Simulation summary

Diffusion of interstitial O in face-centered cubic Al (path: the lowest for long-range travel) was studied in DFT-r2SCAN (remark: the same calculation in PBEsol missed its lab check), where its migration volume (positive if pressure raises the barrier) equals 2.0 Å³, its slope of the migration barrier with tensile biaxial strain in the (111) plane (minimum over orientations) equals -21 meV/%, its slope of the migration barrier with tensile biaxial strain in the (111) plane (maximum over orientations) equals -6 meV/%, its slope of the migration barrier with tensile strain under uniaxial stress along [100] (minimum over orientations) equals -24 meV/% and its slope of the migration barrier with tensile strain under uniaxial stress along [100] (maximum over orientations) equals 36 meV/%.
Within DFT-r2SCAN, Sb migration by the interstitial mechanism in C (Fd-3m) (path: the lowest for long-range travel, charge 0) (remark: a rival form or path lies close; this method missed its lab check) is found to have a migration volume (positive if pressure raises the barrier) of 1.2 Å³, a slope of the migration barrier with tensile biaxial strain in the (001) plane (minimum over orientations) of -167 meV/%, a slope of the migration barrier with tensile biaxial strain in the (001) plane (maximum over orientations) of 22 meV/%, a slope of the migration barrier with tensile strain under uniaxial stress along [110] (minimum over orientations) of -357 meV/% and a slope of the migration barrier with tensile strain under uniaxial stress along [110] (maximum over orientations) of 379 meV/%.
Within DFT-PBEsol, migration of the Al_Rh–V_Rh pair in face-centered cubic Rh (path: the lowest for long-range travel) (remark: a rival form or path lies close; this method missed its lab check) is found to have a migration volume (positive if pressure raises the barrier) of 1.9 Å³, a slope of the migration barrier with tensile biaxial strain in the (111) plane (minimum over orientations) of -75 meV/%, a slope of the migration barrier with tensile biaxial strain in the (111) plane (maximum over orientations) of -28 meV/%, a slope of the migration barrier with tensile strain under uniaxial stress along [100] (minimum over orientations) of -109 meV/% and a slope of the migration barrier with tensile strain under uniaxial stress along [100] (maximum over orientations) of 34 meV/%.
Diffusion of interstitial P in zinc blende SiGe (F-43m) (an ordered alloy, path: the lowest for long-range travel, charge -1) was studied in DFT-HSE06 (remark: a rival form or path lies close; not checked against measurements), where its migration volume (positive if pressure raises the barrier) equals 0.3 Å³, its slope of the migration barrier with tensile biaxial strain in the (001) plane (minimum over orientations) equals -102 meV/%, its slope of the migration barrier with tensile biaxial strain in the (001) plane (maximum over orientations) equals 196 meV/%, its slope of the migration barrier with tensile strain under uniaxial stress along [110] (minimum over orientations) equals -58 meV/% and its slope of the migration barrier with tensile strain under uniaxial stress along [110] (maximum over orientations) equals 122 meV/%.
Migration of the W_Ti–V_Ti pair in osbornite (TiN) (path: the lowest for long-range travel) was studied in RPBE (remark: a rival form or path lies close; not checked against measurements), where its migration volume (positive if pressure raises the barrier) equals 8.8 Å³, its slope of the migration barrier with tensile biaxial strain in the (001) plane (minimum over orientations) equals -358 meV/%, its slope of the migration barrier with tensile biaxial strain in the (001) plane (maximum over orientations) equals -153 meV/%, its slope of the migration barrier with tensile strain under uniaxial stress along [100] (minimum over orientations) equals -146 meV/% and its slope of the migration barrier with tensile strain under uniaxial stress along [100] (maximum over orientations) equals 21 meV/%.
Migration of the N_C–V_C pair in 3C-SiC (path: the lowest for long-range travel, charge +1) was studied in DFT-HSE06 (remark: a rival form or path lies close; not checked against measurements), where its migration volume (positive if pressure raises the barrier) equals 1.4 Å³, its slope of the migration barrier with tensile biaxial strain in the (001) plane (minimum over orientations) equals -217 meV/%, its slope of the migration barrier with tensile biaxial strain in the (001) plane (maximum over orientations) equals 326 meV/%, its slope of the migration barrier with tensile strain under uniaxial stress along [110] (minimum over orientations) equals -156 meV/% and its slope of the migration barrier with tensile strain under uniaxial stress along [110] (maximum over orientations) equals 187 meV/%.
Diffusion of interstitial B in face-centered cubic Au (path: the lowest for long-range travel) was studied in DFT-r2SCAN (remark: the same calculation in PBEsol missed its lab check), where its migration volume (positive if pressure raises the barrier) equals 3.2 Å³, its slope of the migration barrier with tensile biaxial strain in the (111) plane (minimum over orientations) equals -142 meV/%, its slope of the migration barrier with tensile biaxial strain in the (111) plane (maximum over orientations) equals 26 meV/% and its slope of the migration barrier with tensile strain under uniaxial stress along [100] equals -2 meV/%.
Diffusion of interstitial Al in zinc blende InP (F-43m) (path: the lowest for long-range travel, charge +3) was studied in DFT-HSE06 (remark: the same calculation in r2SCAN missed its lab check), where its migration volume (positive if pressure raises the barrier) equals -7.0 Å³, its slope of the migration barrier with tensile biaxial strain in the (001) plane (minimum over orientations) equals -8 meV/%, its slope of the migration barrier with tensile biaxial strain in the (001) plane (maximum over orientations) equals 46 meV/%, its slope of the migration barrier with tensile strain under uniaxial stress along [110] (minimum over orientations) equals -19 meV/% and its slope of the migration barrier with tensile strain under uniaxial stress along [110] (maximum over orientations) equals 40 meV/%.
Diffusion of interstitial Cu in cubic In2O3 (path: the lowest for long-range travel, charge +2) was studied in DFT-r2SCAN (remark: a rival form or path lies close; not checked against measurements), where its migration volume (positive if pressure raises the barrier) equals 4.9 Å³.
Within DFT-PBEsol, diffusion of interstitial O in cubic Ag (Fm-3m) (path: the lowest for long-range travel) (remark: this method missed its lab check) is found to have a migration volume (positive if pressure raises the barrier) of 2.5 Å³, a slope of the migration barrier with tensile biaxial strain in the (111) plane (minimum over orientations) of -126 meV/%, a slope of the migration barrier with tensile biaxial strain in the (111) plane (maximum over orientations) of 15 meV/% and a slope of the migration barrier with tensile strain under uniaxial stress along [100] of -3 meV/%.
Within DFT-HSE06, Si migration by the vacancy mechanism in rutile GeO2 (P42/mnm) (path: the lowest for long-range travel along one line, on Ge's site, paired with a vacancy of Ge, charge -4) (remark: a rival form or path lies close; not checked against measurements) is found to have a migration volume (positive if pressure raises the barrier) of 6.4 Å³, a slope of the migration barrier with tensile biaxial strain in the (001) plane of -175 meV/% and a slope of the migration barrier with tensile strain under uniaxial stress along [100] of -48 meV/%.
F migration by the interstitial mechanism in Ta (Im-3m) (path: the lowest for long-range travel) was studied in RPBE (remark: the same calculation in PBEsol missed its lab check), where its migration volume (positive if pressure raises the barrier) equals 1.5 Å³, its slope of the migration barrier with tensile biaxial strain in the (110) plane (minimum over orientations) equals -24 meV/%, its slope of the migration barrier with tensile biaxial strain in the (110) plane (maximum over orientations) equals -4 meV/%, its slope of the migration barrier with tensile strain under uniaxial stress along [100] (minimum over orientations) equals -13 meV/% and its slope of the migration barrier with tensile strain under uniaxial stress along [100] (maximum over orientations) equals 14 meV/%.
Within DFT-PBEsol, Hf migration by the interstitial mechanism in diamond-cubic Ge (Fd-3m) (path: the lowest for long-range travel, charge +2) (remark: the same calculation in r2SCAN missed its lab check) is found to have a migration volume (positive if pressure raises the barrier) of 12.2 Å³, a slope of the migration barrier with tensile biaxial strain in the (001) plane of -60 meV/%, a slope of the migration barrier with tensile strain under uniaxial stress along [110] (minimum over orientations) of -32 meV/% and a slope of the migration barrier with tensile strain under uniaxial stress along [110] (maximum over orientations) of -26 meV/%.
Within DFT-PBEsol, diffusion of interstitial Ti in monoclinic HfO2 (path: the lowest for long-range travel along one line, charge +4) (remark: a rival form or path lies close; not checked against measurements) is found to have a migration volume (positive if pressure raises the barrier) of 8.6 Å³, a slope of the migration barrier with tensile biaxial strain in the (001) plane of -35 meV/% and a slope of the migration barrier with tensile strain under uniaxial stress along [100] of -76 meV/%.
Within DFT-PBEsol, diffusion of interstitial Mn in monoclinic ZrHfO4 (Pc) (an ordered alloy, path: the lowest for long-range travel along one line, charge 0) (remark: a change of spin could lower the barrier; a rival form or path lies close; not checked against measurements) is found to have a migration volume (positive if pressure raises the barrier) of 4.3 Å³.
Within DFT-HSE06, diffusion of interstitial F in wurtzite BeO (path: the lowest for long-range travel within one plane, charge -1) (remark: a rival form or path lies close; not checked against measurements) is found to have a migration volume (positive if pressure raises the barrier) of 1.7 Å³, a slope of the migration barrier with tensile biaxial strain in the (001) plane of 83 meV/%, a slope of the migration barrier with tensile strain under uniaxial stress along [100] (minimum over orientations) of 31 meV/% and a slope of the migration barrier with tensile strain under uniaxial stress along [100] (maximum over orientations) of 32 meV/%.